Computed values

Formula  Space group  System  Functional  Remark  Result
amorphous InZnO_x (In/Zn = 1/1)  -  O atom (neighbours In at 2.08 Å (which has 5 O), In at 2.10 Å (5 O), In at 2.21 Å (6 O), In at 2.29 Å (5 O)), pristine, quenched model 3, 1 eV broadening, energies calibrated against the measured ZnO peak  LAK with a full core hole on r2SCAN geometries  not checked against measurements; a learned potential made the glass  maximum cross-section σ_max of the 1st of 3 O K-edge absorption peaks 1.03 Mb; X-ray absorption cross-section σ at the 2nd of 3 O K-edge peaks 0.64 Mb; O K-edge XANES peak cross-section (peak 3 of 3) 0.51 Mb
disilicon dinitride oxide (Si2ON2)  Cmc2_1, #36  Ba at the Si position  r²SCAN  -  QTAIM charge of the Ba atom with the defect in the 0 charge state 1.50 e; QTAIM charge of the Ba atom with the defect in the -1 charge state 1.49 e; QTAIM charge of the Ba atom with the defect in the -2 charge state 1.49 e
Pca2_1 ZrO2 (101) slab in vacuum (8 cation layers)  -  polar axis along c, 1 H2O adsorbed on each surface and 1 H⁺ transferred from the positive to the negative surface per 37 Å² cell  r2SCAN+rVV10  not checked against measurements  average bond length in cation layer 1 from the positive polar surface 2.085 angstrom; average bond length in cation layer 2 from the positive polar surface 2.175 angstrom; average bond length in cation layer 3 from the positive polar surface 2.160 angstrom; average bond length in cation layer 4 from the positive polar surface 2.150 angstrom; average bond length in cation layer 5 from the positive polar surface 2.149 angstrom; average bond length in cation layer 6 from the positive polar surface 2.148 angstrom
carbon (C)  Fd-3m, #227  Li substitutional, q = +1, 2 unpaired spins, Li relaxed off-site  PBEsol (partly with r2SCAN force constants) + T-matrix  not checked against measurements; leaves out scattering by the defect's spin or reorientation; from a small supercell, whose images affect the defect strongly; rough, as a distortion around the defect is nearly unstable  resonance frequency for phonon scattering 7.2 THz
reaction H2O2 + GeF2(SiH3)2 → H2O + GeF2(SiH3)(OSiH3) in aqueous solution  -  1 mol dm⁻³ in pure water, undissociated forms, no explicit solvent  ωB97M-V/SMD//B3LYP-D4  checked against only a few measurements  Gibbs free energy of reaction at 25 °C -449.4 kJ/mol; change in electronic energy on reaction -465.0 kJ/mol
gaseous InMe2(AsH3)  -  name: (arsine)dimethylindium  ωB97X-D3(BJ)  -  charge on the In atom from Hirshfeld population analysis (HPA) 0.24 e; Hirshfeld charge on each CH3 ligand -0.21 e; Hirshfeld charge on the arsine ligand 0.18 e; net Hirshfeld spin population at the In site 0.70; Hirshfeld spin on each CH₃ ligand 0.11; Hirshfeld spin population on the arsine ligand 0.08
CuAu-I ordered InGaAs2  P-4m2, #115  Cu at the Ga position, ordered alloy, lowest-energy configuration for each charge state  r²SCAN  not checked against measurements  algebraically smallest eigenvalue of Pij, the elastic dipole tensor, in the -1 charge state with EF at the valence-band edge (positive if the crystal expands) -3.6 eV; P2 (principal elastic dipole components ordered P1 ≤ P2 ≤ P3, positive = expansive), q = -1, EF = E_VBM -2.0 eV; elastic dipole tensor, max. principal value (q = -1, EF at VBM, > 0 for expansion) -2.0 eV
non-polar orthorhombic HfO2 (space group Pbcn) doped with 6.25 cat.% Ti  -  0 GPa, Hf30Ti2O64 quasirandom supercell, single configuration  HSE06 on r2SCAN+rVV10 geometries  not checked against measurements  ΔE_HOMO relative to the polar Pca2_1 phase, aligned at the anions -0.38 eV; E_CBM − E_CBM(polar Pca21 phase), aligned at the anions 0.22 eV